Computed values

A surface Ir atom (bonded to 9 Ir, and to N of the adsorbate; 1.1 Å below the adsorbate-free surface's top heavy atom) beside intact adsorbed pyridine on p(2×2)-O/Ir(111) (0.25 ML, fcc hollow) (0.98 nm⁻² coverage) was studied in r2SCAN on r2SCAN+rVV10 geometries (remark: at best metastable, as a reacted form is lower), where its Bader charge of Ir (ground state) equals 0.14 e and its Bader charge of Ir (with the core hole, counting its charge) equals -0.02 e.